| compound | symmetry | functional | result |
|---|---|---|---|
| CdGeAsP | Cc | r²SCAN | slope of Eg versus pressure 90.7 meV/GPa; computed hydrostatic deformation potential of the gap (dE_g/dlnV) -6.11 eV; computed derivative of the smallest direct gap with respect to ln V -6.11 eV; K 67.4 GPa |
| monoclinic TiFrCl3 | C2/m | r2SCAN+U+rVV10 | slope of Eg versus pressure -73.0 meV/GPa; computed hydrostatic deformation potential of the gap (dE_g/dlnV) 1.44 eV; computed derivative of the smallest direct gap with respect to ln V 1.19 eV; log-log slope of magnetic moment versus volume 0.02; K 19.7 GPa |
| double perovskite MnCoY2O6 | - | r2SCAN+U | slope of Eg versus pressure 3.7 meV/GPa; computed hydrostatic deformation potential of the gap (dE_g/dlnV) -0.70 eV; log-log slope of magnetic moment versus volume 0.21; K 190 GPa |
| monoclinic C4H3AgN2O | P21/c | r2SCAN+rVV10 | slope of Eg versus pressure -112 meV/GPa; computed hydrostatic deformation potential of the gap (dE_g/dlnV) 2.95 eV; computed derivative of the smallest direct gap with respect to ln V 2.67 eV; K 26.3 GPa |
| monoclinic Y4N2Te2S | C2/m | r²SCAN | slope of Eg versus pressure -32.0 meV/GPa; computed hydrostatic deformation potential of the gap (dE_g/dlnV) 2.07 eV; computed derivative of the smallest direct gap with respect to ln V 1.38 eV; K 64.7 GPa |
| cubic La2BaO4 | Fd-3m | r²SCAN | slope of Eg versus pressure 30.7 meV/GPa; computed hydrostatic deformation potential of the gap (dE_g/dlnV) -2.86 eV; computed derivative of the smallest direct gap with respect to ln V -2.86 eV; K 92.9 GPa |
| rhombohedral ZrMnO3 | R-3 | r2SCAN+U | slope of Eg versus pressure -31.8 meV/GPa; computed hydrostatic deformation potential of the gap (dE_g/dlnV) 4.81 eV; computed derivative of the smallest direct gap with respect to ln V 4.82 eV; log-log slope of magnetic moment versus volume 0.10; K 151 GPa |
| Ba2GeSe4 | P21/m | r2SCAN+rVV10 | slope of Eg versus pressure -52.5 meV/GPa; computed hydrostatic deformation potential of the gap (dE_g/dlnV) 1.60 eV; computed derivative of the smallest direct gap with respect to ln V 1.60 eV; K 30.6 GPa |
| monoclinic V3TiO8 | Cc | r2SCAN+U | slope of Eg versus pressure -28.5 meV/GPa; computed hydrostatic deformation potential of the gap (dE_g/dlnV) 4.77 eV; computed derivative of the smallest direct gap with respect to ln V 3.42 eV; log-log slope of magnetic moment versus volume 0.35; K 168 GPa |
| orthorhombic Co2TaScSb2 | Pmn21 | r²SCAN | slope of Eg versus pressure 1.8 meV/GPa; computed hydrostatic deformation potential of the gap (dE_g/dlnV) -0.27 eV; computed derivative of the smallest direct gap with respect to ln V -0.58 eV; K 146 GPa |
| orthorhombic TaKB2O6 | Pmn21 | r²SCAN | slope of Eg versus pressure 41.3 meV/GPa; computed hydrostatic deformation potential of the gap (dE_g/dlnV) -2.02 eV; computed derivative of the smallest direct gap with respect to ln V -2.33 eV; K 49.0 GPa |
| monoclinic V2P3O10 | P21/m | r2SCAN+U | slope of Eg versus pressure 9.1 meV/GPa; computed hydrostatic deformation potential of the gap (dE_g/dlnV) -1.10 eV; computed derivative of the smallest direct gap with respect to ln V -1.04 eV; log-log slope of magnetic moment versus volume 0.08; K 121 GPa |
| orthorhombic MnAsO4 | Cmmm | r2SCAN+U | slope of Eg versus pressure -34.9 meV/GPa; computed hydrostatic deformation potential of the gap (dE_g/dlnV) 4.91 eV; computed derivative of the smallest direct gap with respect to ln V 4.31 eV; log-log slope of magnetic moment versus volume 0.18; K 140 GPa |
| monoclinic Mn3O4F2 | P21/c | r2SCAN+U | slope of Eg versus pressure 1.0 meV/GPa; computed hydrostatic deformation potential of the gap (dE_g/dlnV) -0.15 eV; computed derivative of the smallest direct gap with respect to ln V -0.91 eV; log-log slope of magnetic moment versus volume 0.28; K 147 GPa |
| monoclinic C11H13CuNO6 | P21 | r2SCAN+rVV10 | slope of Eg versus pressure 12.4 meV/GPa; computed hydrostatic deformation potential of the gap (dE_g/dlnV) -0.24 eV; computed derivative of the smallest direct gap with respect to ln V 0.27 eV; K 19.2 GPa |
| orthorhombic In3SbO7 | Cmcm | r²SCAN | slope of Eg versus pressure 34.5 meV/GPa; computed hydrostatic deformation potential of the gap (dE_g/dlnV) -6.20 eV; computed derivative of the smallest direct gap with respect to ln V -5.36 eV; K 180 GPa |